bare Pnma-NiSi(010) (shortest cell edge along b), surface Ni atom (bonded to 4 Si, and to As of the adsorbate; 0.1 Å above the adsorbate-free surface's top heavy atom) beside reacted AsH3 (split into AsH (on Ni and Si) and 2 × H (on Si)), coverage 0.89 per nm²
functional: PBEsol ΔSCF on r²SCAN+rVV10 geometries
remark: its lab check passed, but had no case like this; the thin slab distorts; the surface is metastable, as it has a lower form; other products may be lower
ΔBE(Ni 2p3/2) vs. the substrate peak: -0.63 eV